Au8Cu4Bi (C2/m, monoclinic), silver replacing gold (AgAu) (14-fold site), site fraction 1/16
functional: DFT (r2SCAN)
lattice parameter along the a axis: 10.56 Å
cell length b: 9.077 Å
c lattice constant: 5.248 Å
avg. dopant–NN distance (14 neighbors): 2.994 Å
relative change in volume per atom: 0.142 %

Y6N5F (C2/m, monoclinic), (010) slab, 15.5 Å thick layer
functional: DFT (PBEsol)
electron work function: 2.95 eV

TeAs2 (P-3m1), neutral Te vacancy (3-fold site), 63-atom cell, Te-rich
functional: DFT (r2SCAN)
remark: doubtful: it includes the strain energy of another functional's geometry
energy of formation: 1.22 eV

Cu2CdSiS4 (I-42m, tetragonal), (100) slab, 10.8 Å thick layer
functional: DFT (PBEsol)
surface energy per unit area: 0.87 J/m^2

Ti3RuCu2 (P4/mmm, tetragonal), neutral titanium vacancy defect (VTi) (next to 4 Cu and 4 Ru), 24 atoms per supercell
functional: DFT (r2SCAN)
remark: doubtful
net magnetic moment of the simulation cell (spin only): 5.745 Bohr magnetons

Co2Pt3Ni (P-3m1, trigonal), (0001) slab, 6.4 Å thick layer
functional: DFT (r2SCAN)
magnetic moment: 0.98 μB/atom

V2Pt3Pd (Cmmm, orthorhombic), (100) slab, 7.7 Å thick layer
functional: DFT (PBEsol)
avg. NN distance rNN: 2.548 Å
slab thickness d between the centres of the outermost atoms: 5.832 Å
shortest nearest-neighbor distance: 2.386 Å

SrCa2MgAu4 (R-3m)
functional: DFT (PBEsol)
calculated energy band gap: 0.00 eV

BaRhZn2 (R3m, rhombohedral)
functional: DFT (PBEsol)
θD^el: 200.8 K

hexagonal La2O3 (P-3m1, trigonal)
functional: DFT (PBEsol)
K0: 124 GPa
experiment: bulk modulus = 113 GPa (A-type hexagonal)

InGa5P2As4 (Pmm2), neutral Ga-on-As antisite (site 3 of 4), 24-atom cell, from the pure elements
functional: r2SCAN+D3(BJ)
remark: doubtful: it includes the strain energy of another functional's geometry
energy of formation: 1.87 eV

Zr2TiC2 (C2/m), (010) surface, 4.7 Å film
functional: r2SCAN+SOC
electron work function: 3.51 eV

Sc6ON4 (C2/m)
functional: DFT (r2SCAN)
K0: 172 GPa

CuPN2 (I-42d), B substituting for P, 1 in 8
functional: hybrid DFT (HSE06)
remark: doubtful: it includes the strain energy of another functional's geometry
ΔE_sub: 1.14 eV

Ti2FePtSb2 (I-42d, tetragonal), (110) slab, 6.4 Å thick layer
functional: hybrid DFT (HSE06)
E_vac − E_CBM: 3.97 eV

PtNi5Al6 (Cmmm)
functional: DFT (r2SCAN)
density of states within about 0.4 eV of the Fermi energy: 0.420 states/eV per atom

Li2UN2 (P-3m1, trigonal)
functional: SCAN+rVV10
remark: doubtful: it includes the strain energy of another functional's geometry
heat of formation: -1.05 eV/atom

CdZnTe2 (Pmc2_1, orthorhombic), (110) slab, 3.8 Å thick layer
functional: hybrid DFT (HSE06)
calculated energy band gap: 2.75 eV

La2Pd4Sb3As (P-4m2, tetragonal), neutral palladium vacancy defect (VPd) (site 2 of 3), relative to the pure elements, supercell of 30 atoms
functional: MACE-MPA-0 (machine-learned potential)
energy of formation: 1.13 eV

CsMg4As3 (P4/mmm, tetragonal)
functional: DD-RSH-CAM
calculated energy band gap: 2.06 eV

Cs2NaVI6 (P-3m1, trigonal)
functional: DFT (r2SCAN)
lattice parameter along the a axis: 8.227 Å
c lattice constant: 7.388 Å

Hf3Zr2CN4 (R3m, rhombohedral)
functional: SOGGA
density of states within about 0.4 eV of the Fermi energy: 0.285 states/eV per atom

La2ZnIrO6 (P2_1/c, monoclinic), (010) slab, 8.6 Å thick layer
functional: r2SCAN+D3(BJ)
magnetic moment: 0.10 μB/atom

Ti4AlSiN2 (P-6m2, hexagonal)
functional: PET-MAD-S 1.6 (machine-learned potential)
K0: 154 GPa

TaIr (Pmma, no. 51), bismuth-on-iridium substitution (site 2 of 2), 1/12 substitution
functional: OFR2
remark: doubtful: it includes the strain energy of another functional's geometry
ΔE_sub: 3.19 eV

Sc2SiS (R-3m, rhombohedral)
functional: DFT (r2SCAN)
atomic volume: 19.2 Å^3/atom

TaNb7N8 (P-6m2, hexagonal)
functional: DFT (r2SCAN)
calculated energy band gap: 0.00 eV

In3Ga4P5As2 (Cm, monoclinic), neutral antisite gallium on the arsenic sublattice (GaAs) (next to 4 Ga), 42 atoms per supercell
functional: PBEsol+D3
remark: doubtful: the moment doesn't fit the electron count, so bands are partly filled on this k-mesh
net magnetic moment of the simulation cell (spin only): 1.08 Bohr magnetons
max. atomic spin moment ms: 0.094 Bohr magnetons

TiNbCN (P-6m2, hexagonal), neutral nitrogen vacancy defect (VN) (next to 5 Ti), relative to the pure elements, supercell of 36 atoms
functional: DFT (PBEsol)
energy of formation: 3.34 eV

Y3FeAg, (010) film, about 8 Å thick, orientation given in the ordered crystal's axes, with gold in place of the outermost silver
functional: DFT (PBEsol)
density of states within about 0.2 eV of the Fermi energy: 1.093 states/eV per atom
degree of spin polarisation around EF: -11.16 %
max. atomic spin moment ms: 0.383 Bohr magnetons

NiSn (P6/mmm, hexagonal), (10-11) slab, 5.2 Å thick layer
functional: r2SCAN+rVV10
surface energy per unit area: 1.23 J/m^2

CmAs (Fm-3m, cubic)
functional: HISS
calculated energy band gap: 0.00 eV